DFT-PBEsol predicts that a neutral Co vacancy in O3-NaCoO2 (R-3m) (28-atom cell) has a calculated maximum gap around the Fermi energy of 0.505 eV.
PET-MAD-S 1.6 (machine-learned potential) predicts that InGaSn4P2 (P-6m2) has a V/N of 24.1 Å3/atom.
DFT-PBE predicts that a (010)-oriented slab of iron diantimonide (FeSb2) (about 10 Å thick, with As for the outermost Sb) has an electronic DOS in a window of about ±0.2 eV centered on the Fermi energy of 0.794 states/eV per atom, a spin polarization near the Fermi level of -33.41 % and a max. atomic spin moment m_s of 1.861 μ_B.
rSCAN predicts that a neutral Pt-on-Rh antisite in rhombohedral RhPt (#166) (32-atom cell, Pt-rich) (remark: doubtful: it includes the strain energy of another functional's geometry) has an energy of formation of 0.04 eV.
PBE+D3(BJ) predicts that a sheet of ZrS2 (P63mc) (1 layer) has a cleaving energy of 0.38 J/m².
DFT-PBE gives Al substituting for Sn in vacancy-ordered double perovskite Cs2SnCl6 (Fm-3m) (1 in 4) a net μ_spin per cell of 1 μ_B and a max. atomic spin moment m_s of 0.068 μ_B.
DFT-PBEsol predicts that trigonal Cu2InGaO4 (#164) (remark: without LO-TO splitting) has a highest-frequency Γ mode without LO–TO splitting of 731 cm-1.
DFT-PBEsol gives the (100) surface of α-TiO (C2/m) (7.9 Å film) a vacuum work function of 3.30 eV. Measurements on TiO (phase not stated) find a work function of 4.7 eV (photoemission spectroscopy).
DFT-PBEsol predicts that a neutral vacant Te site (next to 4 Zn) in orthorhombic CdHg2Zn2Te5 (#44) (30-atom cell, from the pure elements) has an energy of formation of 3.07 eV.
DFT (LDA) predicts that a nanosheet of ZrTaSnSe5S (remark: doubtful: it includes the strain energy of another functional's geometry) has a mixing energy relative to isostructural ZrTaSnS6 and ZrTaSnSe6 sheets of 1.857 meV per atom.
DFT-PBEsol gives cubic Sr2ZrPbO6 (#225) (remark: doubtful) a directional harmonic mean hole mass ⟨1/m_h*⟩⁻¹ of 1.244 mₑ.
DFT-PBE predicts that hexagonal ZrMoN2(11-20) surface (#187) (6.0 Å film) has a vacuum work function of 3.56 eV.
HSE06@PBE gives pyrite-type zinc diselenide a calculated maximum gap around the Fermi energy of 1.585 eV and a calculated energy gap between occupied and unoccupied states of 1.585 eV.
DFT-PBEsol gives a neutral Sb-on-As antisite (site 2 of 3) in rhombohedral Al5PAs3Sb (#160) (70-atom cell, from the pure elements) an energy of formation of 0.79 eV.
DFT-PBE predicts that P substituting for Si (site 3 of 4) in SnGe2Si2 (Cm) (1 in 12) has a calculated energy gap between occupied and unoccupied states of 0.000 eV.
SevenNet-0 (machine-learned potential) predicts that CdZnO2 (Pmc21) has an E_form of -1.24 eV per atom.